crystal & space group & functional & remark & result \\
\hline
GeNbO & P$\bar{4}$2$_1$m, tetragonal & r2SCAN & the magnetic order is undecided & largest atomic magnetic moment 0.14 μ_B; volume magnetization μ$_{0M}$ 0.02 T; absolute DOS spin polarization at E$_F$ 26 %; min(E$_{non}$-FM) − E$_{FM}$ 2 meV per magnetic atom \\
MgMnO$_4$Sc & P4/nmm, tetragonal & r2SCAN+U & the magnetic order is undecided & largest atomic magnetic moment 3.29 μ_B; volume magnetization μ$_{0M}$ 0.61 T; absolute DOS spin polarization at E$_F$ 72 %; min(E$_{non}$-FM) − E$_{FM}$ 0.0 meV per magnetic atom \\
Ba$_2$MoO$_4$ & I4/mmm, tetragonal & r2SCAN+rVV10 & - & largest atomic magnetic moment 0.89 μ_B; volume magnetization μ$_{0M}$ 0.00 T; absolute DOS spin polarization at E$_F$ 0.00 %; min(E$_{non}$-FM) − E$_{FM}$ -61 meV per magnetic atom \\
BaIrNiO$_6$Rb & R$\bar{3}$m, rhombohedral & r2SCAN+U & - & largest atomic magnetic moment 1.74 μ_B; volume magnetization μ$_{0M}$ 0.00 T; min(E$_{non}$-FM) − E$_{FM}$ -16 meV per magnetic atom \\
CuRu2OI6 & C2/m & r2SCAN+rVV10 & - & largest atomic magnetic moment 0.62 μ_B; volume magnetization μ$_{0M}$ 0.01 T; absolute DOS spin polarization at E$_F$ 5 % \\
AgMo$_2$O$_{15}$P$_3$RhTl & P2$_1$/m, monoclinic & r2SCAN+U & - & largest atomic magnetic moment 0.44 μ_B; volume magnetization μ$_{0M}$ 0.00 T; min(E$_{non}$-FM) − E$_{FM}$ -69 meV per magnetic atom \\
NaCoTaO4 & Pbcn & r2SCAN+U & - & largest atomic magnetic moment 2.58 μ_B; volume magnetization μ$_{0M}$ 0.00 T; min(E$_{non}$-FM) − E$_{FM}$ -3 meV per magnetic atom \\
CuF$_8$Ta & P$\bar{1}$, triclinic & r2SCAN+rVV10 & - & largest atomic magnetic moment 1.18 μ_B; volume magnetization μ$_{0M}$ 0.00 T; min(E$_{non}$-FM) − E$_{FM}$ -111 meV per magnetic atom \\
V3MoO6 & R3 & r2SCAN+U & - & largest atomic magnetic moment 1.61 μ_B; volume magnetization μ$_{0M}$ 0.00 T; min(E$_{non}$-FM) − E$_{FM}$ -64 meV per magnetic atom \\
GaN$_2$Ti & P3m1, trigonal & r2SCAN & - & largest atomic magnetic moment 0.60 μ_B; volume magnetization μ$_{0M}$ 0.27 T; absolute DOS spin polarization at E$_F$ 95 %; min(E$_{non}$-FM) − E$_{FM}$ 12 meV per magnetic atom \\
BiMnSiO5 & C2/c & r2SCAN & - & largest atomic magnetic moment 3.17 μ_B; volume magnetization μ$_{0M}$ 0.00 T; min(E$_{non}$-FM) − E$_{FM}$ -4.5 meV per magnetic atom \\
CrFeN$_4$ScY & Cmmm, orthorhombic & r2SCAN & - & largest atomic magnetic moment 2.87 μ_B; volume magnetization μ$_{0M}$ 0.00 T; absolute DOS spin polarization at E$_F$ 0.00 %; min(E$_{non}$-FM) − E$_{FM}$ -96 meV per magnetic atom \\
Ga$_2$LuNiS$_5$ & Pc, monoclinic & r2SCAN+rVV10 & - & largest atomic magnetic moment 0.71 μ_B; volume magnetization μ$_{0M}$ 0.00 T; absolute DOS spin polarization at E$_F$ 0.00 %; min(E$_{non}$-FM) − E$_{FM}$ -19.3 meV per magnetic atom \\
CaCr$_3$Cs$_4$I$_{12}$ & Im$\bar{3}$, cubic & r2SCAN+rVV10 & - & largest atomic magnetic moment 3.74 μ_B; volume magnetization μ$_{0M}$ 0.18 T; min(E$_{non}$-FM) − E$_{FM}$ 22 meV per magnetic atom \\
Ba$_3$FeN$_5$W & Cmc2$_1$, orthorhombic & r2SCAN & - & largest atomic magnetic moment 3.10 μ_B; volume magnetization μ$_{0M}$ 0.00 T; min(E$_{non}$-FM) − E$_{FM}$ -579 meV per magnetic atom \\
As$_2$CdRbTi & Cccm, orthorhombic & r2SCAN & - & largest atomic magnetic moment 0.82 μ_B; volume magnetization μ$_{0M}$ 0.00 T; min(E$_{non}$-FM) − E$_{FM}$ -3 meV per magnetic atom \\
Al$_3$Be$_2$Co$_3$Ni$_2$Rh$_6$ & P4/mmm, tetragonal & PBEsol & the magnetic order is undecided & largest atomic magnetic moment 1.81 μ_B; volume magnetization μ$_{0M}$ 0.43 T; absolute DOS spin polarization at E$_F$ 46 %; min(E$_{non}$-FM) − E$_{FM}$ 1 meV per magnetic atom \\
Cu$_2$V$_3$W$_5$ & R$\bar{3}$m, rhombohedral & r2SCAN & - & largest atomic magnetic moment 1.42 μ_B; volume magnetization μ$_{0M}$ 0.00 T; absolute DOS spin polarization at E$_F$ 0.00 %; min(E$_{non}$-FM) − E$_{FM}$ -58 meV per magnetic atom \\
O$_2$SrTi & R$\bar{3}$, rhombohedral & r2SCAN+U & - & largest atomic magnetic moment 0.89 μ_B; volume magnetization μ$_{0M}$ 0.00 T \\
ScMo2N3 & P63/mmc & r2SCAN & - & largest atomic magnetic moment 0.33 μ_B; volume magnetization μ$_{0M}$ 0.00 T; absolute DOS spin polarization at E$_F$ 0.00 %; min(E$_{non}$-FM) − E$_{FM}$ -6 meV per magnetic atom \\
braunite (Mn$_7$O$_{12}$Si) & - & r2SCAN+U & - & largest atomic magnetic moment 4.21 μ_B; volume magnetization μ$_{0M}$ 1.61 T; min(E$_{non}$-FM) − E$_{FM}$ 17 meV per magnetic atom \\
Y5C3P & Cmcm & r2SCAN & the magnetic order is undecided & largest atomic magnetic moment 0.11 μ_B; volume magnetization μ$_{0M}$ 0.07 T; absolute DOS spin polarization at E$_F$ 59 % \\
Ba$_3$H$_2$O$_6$Ti$_3$ & Cmcm, orthorhombic & r2SCAN & - & largest atomic magnetic moment 0.64 μ_B; volume magnetization μ$_{0M}$ 0.00 T; absolute DOS spin polarization at E$_F$ 0.00 %; min(E$_{non}$-FM) − E$_{FM}$ -16 meV per magnetic atom \\
Mo$_2$O$_7$Si$_2$ & C2/m, monoclinic & r2SCANh & - & largest atomic magnetic moment 1.71 μ_B; volume magnetization μ$_{0M}$ 0.00 T \\
FeIrPd2 & P4/mmm & r2SCAN & - & largest atomic magnetic moment 3.49 μ_B; volume magnetization μ$_{0M}$ 0.00 T; absolute DOS spin polarization at E$_F$ 0.00 %; min(E$_{non}$-FM) − E$_{FM}$ -6.7 meV per magnetic atom \\
AuCoCuSe$_3$ & Pca2$_1$, orthorhombic & r2SCAN+rVV10 & the magnetic order is undecided & largest atomic magnetic moment 1.10 μ_B; volume magnetization μ$_{0M}$ 0.08 T; absolute DOS spin polarization at E$_F$ 26 %; min(E$_{non}$-FM) − E$_{FM}$ 0.0 meV per magnetic atom \\
CdCu$_2$MgO$_4$ & C2/m, monoclinic & r2SCAN & - & largest atomic magnetic moment 0.63 μ_B; volume magnetization μ$_{0M}$ 0.00 T; min(E$_{non}$-FM) − E$_{FM}$ -13 meV per magnetic atom \\
Sc3MoO6 & Ia-3 & r2SCAN+U & - & largest atomic magnetic moment 1.77 μ_B; volume magnetization μ$_{0M}$ 0.00 T; min(E$_{non}$-FM) − E$_{FM}$ -6 meV per magnetic atom \\
CrGeY$_6$ & C2/m, monoclinic & r2SCAN & - & largest atomic magnetic moment 3.33 μ_B; volume magnetization μ$_{0M}$ 0.00 T; absolute DOS spin polarization at E$_F$ 0.00 % \\
Cr$_3$Se$_2$Te & R$\bar{3}$m, rhombohedral & r2SCAN+rVV10 & the magnetic order is undecided & largest atomic magnetic moment 3.75 μ_B; volume magnetization μ$_{0M}$ 1.15 T; absolute DOS spin polarization at E$_F$ 100 %; min(E$_{non}$-FM) − E$_{FM}$ 2 meV per magnetic atom \\
DyO$_6$OsSr$_2$ & C2/m, monoclinic & r2SCAN & 4f moments left out & largest atomic magnetic moment 1.38 μ_B; volume magnetization μ$_{0M}$ 0.00 T; min(E$_{non}$-FM) − E$_{FM}$ -51 meV per magnetic atom \\
HfO$_5$V$_2$ & Cmcm, orthorhombic & r2SCAN+U & - & largest atomic magnetic moment 1.50 μ_B; volume magnetization μ$_{0M}$ 0.00 T; min(E$_{non}$-FM) − E$_{FM}$ -11 meV per magnetic atom \\